DFT results

formula, system, functional, remark, result
oxygen interstitial near the heterointerface of an amorphous SiO2 film on amorphous InGaZnO4, "2.9 Å into the amorphous InGaZnO4 from interface 2, bonded to 2 O + 1 Zn at charge +2, bonded to 1 In + 1 Si + 2 Zn at charge -2", r2SCAN, one site in one model; the glass itself may hold the carrier; its depth differs with its charge; the same calculation in HSE06 missed its lab check, (+1/0) charge transition level above the a-InGaZnO4 VBM 0.26 eV
an O vacancy with added S near the interface of amorphous Al2O3 on amorphous InGaZnO4, 1.5 Å into the amorphous InGaZnO4 from interface 1, TASK, one site in one model; the glass itself may hold the carrier; the same calculation in HSE06 missed its lab check, (+2/0) charge transition level above the a-InGaZnO4 VBM 0.78 eV